Calculated properties

## Y/1H-TaS2 monolayer with one upper-face S monovacancy (one Y atom, no substrate)
RPBE on rev-vdW-DF2 geometries results
remark: not checked against measurements
barrier to pass through the sheet from where it lands (from above): 3.41 eV
barrier to pass through the sheet from where it lands (from below): 3.27 eV

## GaAs [F-43m, #216], C_Ga at the Ga core of the 30° Shockley partial dislocation, Burgers vector 1/6⟨112⟩, line along ⟨110⟩, glide plane (111), core structure: glide set, with its core atoms paired along the line, one defect per 16.0 Å of line
HSE06 on r2SCAN geometries results
remark: the same calculation in r2SCAN missed its lab check in Si; includes the potential of a charged line, which depends on the cell
binding energy to the dislocation (positive if they attract, charge +1): 1.35 eV

## ferroelectric HfO2 (space group Pca2_1) with aluminum on 12.5% of the cation sites filling contiguous a-normal cation layers in succession and compensated by vacancies on 3.12% of the oxygen sites, stress-free conditions, Hf28Al4O62 computational cell, concerted polarization reversal of the whole cell via the tetragonal state
r2SCAN+rVV10 results
remark: this method missed its lab check; the tetragonal structure is distorted; real films switch at far lower fields
intrinsic coercive field from the path's steepest slope (forward): 19.6 MV/cm
intrinsic coercive field from the path's steepest slope (backward): 36.2 MV/cm

## alpha-quartz SiO2 [P3221, #154], Li_i center, net magnetization 1 μB (q = 0), 0 μB (q = -1)
r2SCAN results
remark: one charge is never the lowest (negative U); one vibration describes it poorly; from an extrapolated curve; such values missed their lab check
Huang Rhys factor (charge -1, from the geometry of charge 0): 82

## H interstitial in low-density amorphous InGaZnO4 (5.53 g/cm³), charge state q = +1, hydroxyl with r(O–In) = 2.09, 2.14, 2.52 Å and r(H···O) = 1.62 Å to the next O
r2SCAN results
remark: a learned potential made the glass; this method's wavenumbers just missed their lab check
harmonic O-H stretch wavenumber: 3088 cm-1
O-H bond length: 0.996 Å
Bader charge of H: 0.63 e

## Si(100)-(2×1) with two H atoms per dimer, one at each end, C atom (in C13H17HfO; bonded to H, 2 C and Hf; one of 8 alike) of the adsorbed product of the step Si-H* + Hf(MeCp)2Me(OMe) → Si-Hf(MeCp)2(OMe)* + CH4, adsorbed at an areal density of 0.85/nm²
r2SCAN ΔSCF on r2SCAN+rVV10 geometries results
remark: not checked against measurements; the product may have lower forms
core-level C 1s binding-energy shift (relative to C bonded to H, 2 C and Hf in gaseous Hf(MeCp)2Me(OMe), 1.42, 1.42 and 2.50 Å from its heavy neighbours): -0.25 eV
initial-state part of the C 1s shift (relative to C bonded to H, 2 C and Hf in gaseous Hf(MeCp)2Me(OMe), 1.42, 1.42 and 2.50 Å from its heavy neighbours): 1.06 eV
final-state (screening) part of the C 1s shift (relative to C bonded to H, 2 C and Hf in gaseous Hf(MeCp)2Me(OMe), 1.42, 1.42 and 2.50 Å from its heavy neighbours): -1.31 eV

## the gas-phase dissociative electron attachment e⁻ + IrOBr4 → IrBr4 + O⁻
CCSD(T)//ωB97X-D3(BJ) results
remark: not checked against measurements; some of this molecule's thresholds have a large triples correction; a ground state's spin is unsure
thermochemical threshold energy at 0 K: 1.78 eV

## CH3NH/Mo(110) adsorption system
rev-vdW-DF2 results
net Bader charge on the adsorbate: -0.50 e
work function change on adsorption (one adsorbate per 1.12 nm²): -0.45 eV
highest harmonic wavenumber of the adsorbate: 3314 cm-1